Calculated properties

| Formula | Case | Functional | Remark | Result |
|---|---|---|---|---|
| VNi2/H-terminated diamond(111) | - | r²SCAN with HSE06 band edges | this method failed its lab check | n-type barrier height 4.49 eV; p-type barrier height 0.80 eV |
| P6/mmm LaGa2(10-12) on P4/nmm SrHBr(001) | - | r²SCAN+rVV10 with HSE06 band edges | this method failed a lab check: a barrier's change between two metals on one substrate | n-type barrier height 0.67 eV; p-type barrier height 4.10 eV |
| film of Zn(0001) on V2O5(001) | - | r²SCAN+rVV10 with HSE06 band edges | this method failed a lab check: a barrier's change between two metals on one substrate | n-type barrier height 0.30 eV; p-type barrier height 2.54 eV |
| film of V2B3(010) on cubic ZrO2(111) | - | r²SCAN+rVV10 with HSE06 band edges | this method failed a lab check: a barrier's change between two metals on one substrate | n-type barrier height 1.43 eV; p-type barrier height 3.56 eV |
| type-B NiSi2 contact on Si(111), NiSi2(111)∥Si(111), with In dopant atoms on interfacial Si sites | 1.95 × 10¹⁴ atoms per square centimeter | hybrid DFT (HSE06) | an idealized interface; the same calculation in r2SCAN failed its lab check | electron Schottky barrier height 0.94 eV; SBH for holes 0.21 eV |
| film of AuSn(10-10) on AlInN2(010) [wurtzite (10-10)] | - | r²SCAN+rVV10 with HSE06 band edges | this method failed a lab check: a barrier's change between two metals on one substrate | n-type barrier height 0.65 eV; p-type barrier height 1.86 eV |
| P63/mmc Nb4AlC3(0001) on P-3m1 Mg3Sb2(10-11) | - | r²SCAN+rVV10 with HSE06 band edges | this method failed a lab check: a barrier's change between two metals on one substrate | n-type barrier height -0.21 eV; p-type barrier height 0.73 eV |
| Ba/diamond(001) | - | r²SCAN with HSE06 band edges | this method failed its lab check | n-type barrier height 4.16 eV; p-type barrier height 1.14 eV |
| Fm-3m La(100) on P4/nmm LaOBr(001) | - | r²SCAN+rVV10 with HSE06 band edges | this method failed a lab check: a barrier's change between two metals on one substrate | n-type barrier height 0.55 eV; p-type barrier height 4.48 eV |
| Os(0001) on top of ZnWO4(010) | - | r²SCAN+rVV10 with HSE06 band edges | - | n-type barrier height 0.52 eV |
| Co(10-10)–ML WSSe (S side down) interface | - | r²SCAN+rVV10 with HSE06 band edges | this method failed a lab check: a barrier's change between two contacts, against spectra | n-type barrier height 0.546 eV; p-type barrier height 1.384 eV |
| ScNi5/ZnO(0001) | - | r²SCAN with HSE06 band edges | this method failed its lab check | n-type barrier height -0.96 eV; p-type barrier height 3.45 eV |
| P63/mmc Ti3Al(0001) on Fd-3m ZnRh2O4(111) | - | r²SCAN+rVV10 with HSE06 band edges | this method failed a lab check: a barrier's change between two metals on one substrate | n-type barrier height 0.56 eV; p-type barrier height 2.38 eV |
| H as an interstitial at the interface of Ti5Si3(0001) on Si0.5Ge0.5(111) | 1.88×10¹⁴ per cm² | hybrid DFT (HSE06) | an idealized interface; the same calculation in r2SCAN failed its lab check | electron Schottky barrier height 0.56 eV; SBH for holes 0.36 eV |
| film of VNi3(001) on Ba2OTe(001) | - | r²SCAN+rVV10 with HSE06 band edges | this method failed a lab check: a barrier's change between two metals on one substrate | n-type barrier height 0.21 eV; p-type barrier height 2.21 eV |
| GaN with an a-Zr0.9Ta0.1O2.05 overlayer | - | r²SCAN with hybrid band edges | a learned potential made the glass; this method failed a lab check: barrier for electrons | CBO (barrier for electrons) 1.276 eV |
| VIr3 on AlN(10-10) | - | r²SCAN with HSE06 band edges | this method failed its lab check | n-type barrier height 3.16 eV; p-type barrier height 2.45 eV |
| film of TiSi2(111) (Fddd) on cubic PbTiO3(100) | - | r²SCAN+rVV10 with HSE06 band edges | this method failed a lab check: a barrier's change between two metals on one substrate | n-type barrier height 0.23 eV; p-type barrier height 2.47 eV |
| Ca(111) on top of diamond-type C(001) | - | r²SCAN+rVV10 with HSE06 band edges | - | n-type barrier height 4.38 eV |
| TaIr3/CdZnTe2(110) | - | r²SCAN with HSE06 band edges | this method failed its lab check | n-type barrier height 1.01 eV; p-type barrier height 0.47 eV |
| amorphous Nb0.7Ga0.3O2.2 on Si | - | r²SCAN with hybrid band edges | a learned potential made the glass; this method failed its lab check | CBO (barrier for electrons) 0.532 eV; VBO (barrier for holes) 4.018 eV |
| ML WSe2 with an a-B2O3 overlayer | - | r²SCAN with hybrid band edges | a learned potential made the glass; this method failed its lab check | CBO (barrier for electrons) 2.712 eV; VBO (barrier for holes) 5.909 eV |
| PdSn3/H-terminated diamond(110) | - | r²SCAN with HSE06 band edges | this method failed its lab check | n-type barrier height 4.87 eV; p-type barrier height 0.43 eV |
| Ta5B6/c-BN(110) | - | r²SCAN with HSE06 band edges | this method failed its lab check | n-type barrier height 2.91 eV; p-type barrier height 2.87 eV |